First-principles data

When the (001) facet of CdCu2SiS4 in I-42m (terminated by a half-occupied layer of Cu, with 2 S beneath) is calculated with r2SCAN meta-GGA, the mean of the two principal surface stresses (tension positive) is -0.1 N/m.
We ran r2SCAN meta-GGA on the (101) facet of AlY5 in P4/mmm (Y-terminated, with Y and YAl beneath) and found that its mean of the two principal surface stresses (tension positive) is 0.9 N/m.
We ran r2SCAN+rVV10 on the (011) facet of Bi4Hg3Sb2 in P-1 (terminated by a half-occupied layer of Hg, with Bi2Sb, pattern: 2 of 2 that end so beneath) and found that its mean of the two principal surface stresses (tension positive) is -0.5 N/m.
When the (310) facet of Al14Mg13 in Im-3m (Mg-terminated, with Mg2Al2 beneath) is calculated with r2SCAN meta-GGA, the mean of the two principal surface stresses (tension positive) is 0.9 N/m.
When the (0001) facet of Ga2Rh3Sc in P-3m1 (terminated by a half-occupied layer of Rh, with Ga beneath) is calculated with r2SCAN meta-GGA, the mean of the two principal surface stresses (tension positive) is 1.0 N/m.
When the (112) surface of MnPd6In in P4/mmm (ending in MnPd6In over MnPd6In) is calculated with r2SCAN meta-GGA, the mean of the two principal surface stresses (tension positive) is 1.8 N/m.
When the (001) surface of SrV3O8 in C2/m (ending in half a plane of Sr over O) is calculated with r2SCAN+U, the mean of the two principal surface stresses (tension positive) is -0.1 N/m.
We ran r2SCAN meta-GGA on the (101) facet of GaPdSc in Pnma (Ga-terminated, with Pd beneath) and found that its mean of the two principal surface stresses (tension positive) is 1.1 N/m.
When the (001) surface of AgIn3As2S2 in P-4m2 (ending in half a plane of Ag over S) is calculated with r2SCAN+rVV10, the mean of the two principal surface stresses (tension positive) is 0.2 N/m.
We ran r2SCAN meta-GGA on the (111) surface of MnRu in Pm-3m (ending in half a plane of Ru over Mn) and found that its mean of the two principal surface stresses (tension positive) is 1.7 N/m.
When the (111) facet of rock-salt YTe in Fm-3m (terminated by a half-occupied layer of Te, with Y beneath) is calculated with r2SCAN+rVV10, the mean of the two principal surface stresses (tension positive) is 1.5 N/m.
We ran r2SCAN meta-GGA on the (100) facet of Zn3Pd2Ni in P4/mmm (terminated by a half-occupied layer of Zn, with NiPd2 beneath) and found that its mean of the two principal surface stresses (tension positive) is 2.2 N/m.